Within r2SCAN, an O atom (bonded to 2 In, 1 Ga and 1 Zn; 3.42 Å from the defect) at an O vacancy (charge +2; the missing O was bonded to 2 In and 1 Zn; nearest metals Zn at 2.4 Å, Zn at 2.6 Å, In at 2.7 Å, In at 3.0 Å and In at 3.1 Å) in a-InGaZnO (In:Ga:Zn = 2:1:3) (remark: not checked against measurements; a learned potential made the glass; without the cell's charged background, about 0.2 eV higher per unit of positive charge; with the core hole its sign may differ) is found to have an initial-state O 1s binding-energy shift (relative to its element's mean in the defect-free film) of 0.17 eV and an initial-state O 1s binding-energy shift (relative to the same atom without the defect) of 0.15 eV.

Manganese on the boron site in h-boron nitride (at the chemical-potential limit giving the lowest formation energy, Δμ(Mn) = -0.51 eV, Δμ(B) = -1.77 eV (elemental references)) was studied in r2SCAN+rVV10 with HSE06 band edges (remark: not converged with the cell's size; an unsure finite-size correction; not checked against measurements), where its formation energy with Fermi level at valence band top (charge +2) equals 1.74 eV.

Within r2SCAN ΔSCF on r2SCAN+rVV10 geometries, a C atom (in C5H5; bonded to H and 2 C; one of 4 alike) of the adsorbed product of the step CoCp2 → Co(C5H5)* + C5H5* on clean Al(111) (adsorbed at an areal density of 0.91/nm²) (remark: its lab check passed, but had no case like this; the product may have lower forms) is found to have a core-level C 1s binding energy (from the Fermi level, calibrated to one measured line) of 284.15 eV.

Within r2SCAN on HSE06 geometries, chlorine on the oxygen site next to hafnium on the zirconium site in m-zirconia (charge 0, spin 1/2, on the O site with 3 Zr at a mean 2.09 Å, about C1 symmetry, nucleus: Zr with 7 O at 2.06 to 2.29 Å, 5.58 Å from the atom with the most spin) (remark: hardly checked against measurements for such a metal; much of the isotropic part may be the PAW potential's error; the isotropic part is numerically unsure by about 3 MHz; the orbital term is left out, and may be large; the isotropic part lacks core polarization; in a test radical the isotropic part was over 25% off the all-electron value) is found to have an isotropic ⁹¹Zr hyperfine coupling a of -5.05 MHz.

Within rev-vdW-DF2, the reaction Ni(iPr-dad)2(g) + 5 CH3OH(g) → Ni(s) + 4 HCN(g) + 5 CO(g) + 12 CH4(g) (iPr-dad: 1,4-diisopropyl-1,4-diazabutadiene) (remark: this method missed its lab check, putting depositions too far uphill) is found to have an electronic reaction energy of 4.98 eV, a reaction free energy with each gas at 1 bar (200 °C) of -7.21 eV, a reaction free energy with each gas at 1 bar (300 °C) of -9.43 eV and a reaction free energy with each gas at 1 bar (400 °C) of -11.62 eV.

Within rev-vdW-DF2, the elementary step SiH₃Cl* → SiH₂Cl* + H* on the Ni/Si-terminated NiSi(111) surface precovered by 1.3 iPr-amd nm⁻² (1.54 nm² cell, iPr-amd: N,N'-diisopropylacetamidinate) (remark: this method missed its lab check on clean surfaces' barriers; an adsorbed state may be short-lived; getting through the layer probably has a higher barrier; no saddle, as the path falls straight to the products) is found to have an energy of the proposed path's top above the adsorbed reactant of 0.17 eV.

Within RPBE on r2SCAN geometries, Os migration by the vacancy mechanism in Ni2Al3 [P-3m1] (on Ni's site, paired with a vacancy of Ni) (remark: not checked against measurements) is found to have a solute-vacancy binding energy (positive if they attract) of 0.10 eV.

Within harmonic transition-state theory on optB88-vdW//rev-vdW-DF2, the reaction Al(CH3)3* → Al(CH3)2* + CH3* on Ru(0001) precovered with 2.5 acac per nm² (1.59 nm² cell, acac: acetylacetonate) (remark: the same calculation in rev-vdW-DF2 missed its lab check on clean surfaces' barriers; the barrier may be too low, as DFT didn't follow the whole path; any barrier to entering the layer is left out; the saddle is mainly another motion than the bond's breaking; may be too fast, as any rise to the separated fragments isn't counted) is found to have a log10 of the reaction probability per collision from the gas (300 °C, if the layer doesn't block it) of 0.0.

Within PBEsol, carbon at an interstitial site in zinc-blende indium phosphide (ground-state configuration along the migration path) (remark: the same calculation in r2SCAN missed its lab check) is found to have a relaxation volume (charge 0) of 14.8 Å³.

a single boron adatom on bare TiN(111) ending in Ti was studied in transition-state theory on rev-vdW-DF2 (remark: the same calculation in r2SCAN+rVV10 missed its lab check on barriers; the program warned about an electronic state), where its rate per path of hopping in the easiest direction (25 °C) equals 0.69 s⁻¹, its rate per path of hopping in the easiest direction (100 °C) equals 310 s⁻¹, its rate per path of hopping in the easiest direction (250 °C) equals 340000 s⁻¹ and its rate per path of hopping in the easiest direction (400 °C) equals 1.7e+07 s⁻¹.

Strontium on the hafnium site next to strontium on the hafnium site in ordered Hf₀.₅Zr₀.₅O₂ [Pc, #7] (polar orthorhombic phase, Hf and Zr in alternate (001) planes, charge -1, spin 1/2, about C1 symmetry, nucleus: Hf with 7 O at 2.04 to 2.28 Å, 3.11 Å from the atom with the most spin) was studied in PBEsol on HSE06 geometries (remark: this charge is never the stable one), where its net spin on the atom (in its Voronoi cell) equals -0.004 electrons.

BP (F-43m) with Si replacing 1.56% of the B atoms (6.7×10²⁰ cm⁻³) (periodic dopants in charge state q = 0, undoped lattice parameters from r2SCAN, w/o SOC) was studied in LAK on r2SCAN geometries (remark: not checked against measurements), where its band velocity relative to the undoped band's (corrected for the array's band folding, at the Fermi surface) equals 0.99, its spectral weight kept by the unfolded band (at the Fermi surface) equals 97 %, its share of the band on Si (at the Fermi surface) equals 2.4 % and its share of the band on the replaced atom before doping (at the Fermi surface) equals 0.6 %.

Niobium on the hafnium site next to scandium on the hafnium site in monoclinic hafnium oxide [P2₁/c, #14] (global-minimum configuration found for each charge state) was studied in r2SCAN (remark: not checked against measurements), where its relaxation volume (charge 0) equals -3.1 Å³, its slope of the formation energy with tensile biaxial strain in the (001) plane (charge 0) equals 64 meV/% and its slope of the formation energy with tensile strain under uniaxial stress along [100] (charge 0) equals 18 meV/%.

the post-reactive complex in the gas-phase reaction of NiClI with HI to give NiI₂ and HCl (on the triplet surface) was studied in ωB97X-D3(BJ), where its entropy at 298 K and 1 bar relative to the separated reactants equals -111.2 J/(mol K), its total Hirshfeld charge on the first reactant's atoms equals 0.05 e and its net spin population on the first reactant's atoms equals 1.82.

The scandium–vacancy pair moving on the magnesium sublattice in rock-salt magnesium oxide (path: the lowest for long-range travel, charge -1) was studied in PBEsol (remark: not checked against measurements), where its lowest principal value of the saddle's elastic dipole less the ground state's orientation average (positive if it expands the crystal) equals -3.7 eV, its middle principal value of the saddle's elastic dipole less the ground state's orientation average (positive if it expands the crystal) equals -1.3 eV and its highest principal value of the saddle's elastic dipole less the ground state's orientation average (positive if it expands the crystal) equals 18.1 eV.

Within PBEsol, N interface diffusion at the Rh(111) ∥ TaN(0001) CSL interface (WC-type TaN, Ta termination) (surface cell ratio 16:13, misorientation 13.9°, ε1 = 1.5% and ε2 = 1.5% in TaN) (remark: the same calculation in r2SCAN missed its lab check; an idealized interface) is found to have a migration barrier of the interstitial N (along [-101]) of 2.13 eV and a migration barrier of the interstitial N (along [1-21]) of 2.13 eV.